Simulation summary

Cu substituting for Al at the Σ3 (112)[1-10] symmetric tilt grain boundary in CsCl-type NiAl, one solute atom per 0.80 nm²
functional: r2SCAN
remark: not checked against measurements
ΔW_sep per solute atom (Rice-Wang), solute at the most stable site of either fracture surface, negative for embrittlement: 0.20 eV
W_sep(segregated) − W_sep(clean), solute at the lowest-energy site on either fracture surface: 0.04 J m-2
ΔE_seg,surf vs substitutional site in bulk NiAl, most stable site on either fracture surface, negative if bound: -0.14 eV

solute Cu atom at the coincidence boundary between the (0001) faces of Ru and Ti, 1.01 nm² of interface per solute atom, supercell with 16:13 surface cells, rotation angle 13.9°, in-plane strains in Ti of 2.2% and 2.2%
functional: PBEsol
remark: the same calculation in r2SCAN missed its lab check; an idealized interface, with no sites tried inside the Ti; the conductor would break within itself first
Δ(2γ_int) per solute atom in the Rice-Wang model, solute on the Ru fracture surface (negative = embrittling): -0.30 eV

interstitial O at the coincidence interface of Si-terminated CoSi2(111) with N-terminated WC-type TaN(0001), one solute atom per 0.86 nm², matched at 7:12 surface cells, rotated by 10.9°, TaN strained by -2.2% and -2.2%
functional: r2SCAN
remark: this method missed its lab check; an idealized interface, with no sites tried inside the TaN; a lower structure may exist; the clean interface may be only metastable; the fracture surfaces are metastable; a lower, rearranged form isn't counted; the conductor would break within itself first
Rice-Wang embrittlement energy per solute atom, signed negative for embrittlers and positive for cohesion enhancers, solute ending up on the TaN fracture surface: -0.77 eV
segregation-induced change in W_sep per unit area (solute staying on the TaN fracture surface): -0.14 J m-2

phosphorus at a Σ = 17 (410)[001] symmetrical tilt boundary in an fcc copper bicrystal, solute concentration at the boundary of 1 atom/0.79 nm²
functional: PBEsol
remark: only its sign in r2SCAN was checked against measurements
ΔW_sep per solute atom (Rice-Wang), as-cleaved solute site, negative for embrittlement: -0.69 eV